DFT results

Q: What does DFT (LDA) give for Sn2NbSSe5 (P3m1) (remark: doubtful: it includes the strain energy of another functional's geometry)?
A: The heat of formation is -0.5 eV atom⁻¹.

Task: estimate the hybrid DFT (HSE06) result for AlCuAg2Sc4 (R-3m).
Answer: heat of formation -0.3 eV atom⁻¹

Task: estimate the r2SCAN+rVV10 result for Pb3Au4La (P4/mmm) (remark: doubtful: it includes the strain energy of another functional's geometry).
Answer: heat of formation -0.3 eV atom⁻¹

Q: What does DFT (r2SCAN) give for Ag2NiGeSe4 (I-4) (spins ferromagnetic) (remark: doubtful: it includes the strain energy of another functional's geometry)?
A: The heat of formation is -0.2 eV atom⁻¹.

Task: estimate the MACE-MPA-0 (machine-learned potential) result for Sc3VHf3N8 (R-3m).
Answer: heat of formation -1.7 eV atom⁻¹

Task: estimate the SCAN+rVV10 result for Zn3Pb2MgTe6 (Pmm2) (remark: doubtful: it includes the strain energy of another functional's geometry).
Answer: heat of formation -0.4 eV atom⁻¹

Task: estimate the DFT (r2SCAN) result for SnAl2MnO6 (R3).
Answer: heat of formation -2.5 eV atom⁻¹

Task: estimate the DFT-PBEsol result for Cu2SnSb (Amm2).
Answer: heat of formation 0.0 eV atom⁻¹

Task: estimate the rVV10 result for CuIrTi6 (I4/mmm) (remark: doubtful: it includes the strain energy of another functional's geometry).
Answer: heat of formation -0.3 eV atom⁻¹

Q: What does r2SCAN+rVV10 give for Ir2Co3PtAl2 (Pmmm) (remark: doubtful: it includes the strain energy of another functional's geometry)?
A: The heat of formation is -0.4 eV atom⁻¹.

Q: What does N12 give for PbGa2BaO6 (R-3)?
A: The heat of formation is -1.8 eV atom⁻¹.

Q: What does BLYP give for Cu7Pt2 (P-31m) (remark: doubtful: it includes the strain energy of another functional's geometry)?
A: The heat of formation is 0.0 eV atom⁻¹.

Task: estimate the DFT-PBEsol result for Sn2Os5Si (I4/mmm).
Answer: heat of formation 0.4 eV atom⁻¹

Q: What does SOGGA give for AlBN2 (P21/m) (remark: doubtful: it includes the strain energy of another functional's geometry)?
A: The heat of formation is 0.1 eV atom⁻¹.

Q: What does DFT (LDA) give for Ta2S5 (Cmmm) (remark: doubtful: it includes the strain energy of another functional's geometry)?
A: The heat of formation is -0.8 eV atom⁻¹.

Q: What does DFT-PBEsol give for AuScHg (P-62m)?
A: The heat of formation is -0.6 eV atom⁻¹.